{"formula": "InGaZnO4 (amorphous)", "case": "O atom (neighbours Ga at 2.04 Å (which has 5 O), In at 2.08 Å (5 O), In at 2.09 Å (5 O), Zn at 2.26 Å (5 O); 2.48 Å from the defect) at interstitial H (charge -1; as H on metal; nearest metals Zn at 1.6 Å, Ga at 1.8 Å, Ga at 2.7 Å, In at 3.1 Å and Ga at 3.3 Å)", "xc": "LAK on r2SCAN geometries", "remark": "such values missed their lab check; a learned potential made the glass; usually not the lowest form at this charge", "C_Q (e²qQ/h) of ¹⁷O [MHz]": 3.56, "η_Q": 0.11}
{"formula": "a-SiO2 surface at a coverage of 4.1 Si-CH3 nm⁻²", "case": "etch step (*O)3Si(CH3) + H2O(g) → (*O)2Si(CH3)(OH) + *OH (H2O breaking the Si-O back bond), at the silicon atom originally bound to oxygen at 1.62, 1.64 and 1.67 Å and to carbon at 1.85 Å, with the 1.62 Å bond being cleaved, 1.45 nm² slab model", "xc": "r2SCAN+rVV10", "remark": "one patch of a glass that a learned potential made; one site of one small amorphous model", "barrier ZPE correction (referenced to the adsorbed initial state) [eV]": -0.04, "zero-point correction to the barrier measured from the separated reactants [eV]": 0.02, "ZPE(adsorbed reactant state) − ZPE(separated reactants) [eV]": 0.06}